DFT results

crystal  space group  system  theory  result  measured
monoclinic Ag$_{4}$CdP$_{12}$  P2$_{1}$/c, no. 14  temperature: 300  Boltzmann equation in PET-MAD, on a structure that the potential relaxed and DFT didn't  average κ$_{L}$ at 300 K (MLIP, BTE) 0.54 W/mK; average isotopically pure lattice thermal conductivity at 300 K (BTE, machine-learning potential) 0.54 W/mK; average phonon linewidth-to-frequency ratio at 300 K from the Boltzmann transport equation with a machine-learned interatomic potential 4.70 %; MLIP-BTE fraction of phonon thermal conductivity arising from intermode tunneling at 300 K 40.00 %; MLIP-BTE ratio of four-phonon to total scattering for heat-conducting modes at T = 300 K 14.0 %; Λ$_{50}$ at 300 K (phonon BTE, MLIP) 2.0 nm  -
rhombohedral Sc$_{3}$TaC$_{3}$O  R3m, no. 160  -  r2SCAN meta-GGA  calculated density 6.45 g/cm³; energy relative to competing phases 44 meV per atom; crystal binding energy relative to isolated atoms 7.14 eV atom⁻¹; DOS at E$_{F}$ 0.14 per eV per atom  -
AgGa2AsS2  Cmc21  -  TASK  calculated bandgap 1.7 eV  -
cubic Pm$_{3}$Pd$_{20}$As$_{6}$  Fm$\bar{3}$m, no. 225  -  a learned potential, Reuss's bound at 300 K, on a structure that the potential relaxed and DFT didn't  MLIP-predicted bulk modulus (Reuss average) at 300 K 149.3 GPa  -
monoclinic P$_{2}$O$_{5}$  C2/c, no. 15  -  r2SCAN meta-GGA  calculated density 3.57 g/cm³; energy relative to competing phases 63 meV per atom; crystal binding energy relative to isolated atoms 5.03 eV atom⁻¹  P2O5 (phase not stated): cohesive energy 3385.8 kJ/mol (atomization enthalpy from thermochemical formation enthalpies); P4O10 (phase not stated): density 2300 kg/m³ (298 K)
trigonal YCuZnAsP  P3m1, no. 156  -  HSE06 hybrid DFT  calculated bandgap 0.4 eV  -
HoOs3IrP12  R-3  (02-21) surface  r2SCAN meta-GGA  surface energy 1.5 J/m2  -
rhombohedral Ni$_{3}$TeO$_{6}$  R3, no. 146  double counting: following, bands: r2scan, kelvin: 600, wavelength: 633  r²SCAN+DMFT at 600 K with no U on the anions, paramagnetic, at long wavelengths  zero-frequency electronic refractive index n(0) within DMFT 2.06  -